DFT results

At the r2SCAN + SOC level, holes in RhAsO4 (I41md) (remark: The undoped crystal's own electrons and holes change the coefficient by 10 μV/K or more up to 10¹⁹ per cm³ at 300 K, up to 10²⁰ at 600 K and up to 10²¹ at 900 K, and the second set's often at heavier doping and lower temperature too. Those values, of which some even have their sign reversed, hang on the gap, and on giving electrons and holes the same relaxation time. r2SCAN usually makes a gap too narrow. HSE06 gives these bands a gap of 1.50 eV) shows a thermoelectric power at 600 K and a carrier density of 1e+18 cm⁻³ of -191 μV K⁻¹, a thermoelectric power at 600 K and a carrier density of 1e+19 cm⁻³ of -149 μV K⁻¹, a thermoelectric power at 600 K and a carrier density of 1e+20 cm⁻³ of 253 μV K⁻¹ and a thermoelectric power at 600 K and a carrier density of 1e+21 cm⁻³ of 195 μV K⁻¹. According to HSE06 + SOC, electrons in ZnAlPS (R3m) has a peak τ-scaled power factor σS²/τ at 300 K of 8.7 ×10¹⁰ W/(m K² s), a peak τ-scaled power factor σS²/τ at 600 K of 27 ×10¹⁰ W/(m K² s) and a peak τ-scaled power factor σS²/τ at 900 K of 54 ×10¹⁰ W/(m K² s). According to DFT (r2SCAN), Ba2Y2O5 (C2/m) (300 K) has a third-order force as a percentage of the second-order force for classical thermal displacements of 14, a percentage contribution of four-phonon processes to the scattering of heat-carrying phonons of 6 and a coherence contribution to lattice thermal conductivity in percent of 7. According to HSE06 + SOC, n-type carriers in Ga2SiSe (I-42d) has a thermoelectric power at 900 K and a carrier density of 1e+18 cm⁻³ of -664 μV K⁻¹, a thermoelectric power at 900 K and a carrier density of 1e+19 cm⁻³ of -466 μV K⁻¹, a thermoelectric power at 900 K and a carrier density of 1e+20 cm⁻³ of -277 μV K⁻¹ and a thermoelectric power at 900 K and a carrier density of 1e+21 cm⁻³ of -125 μV K⁻¹.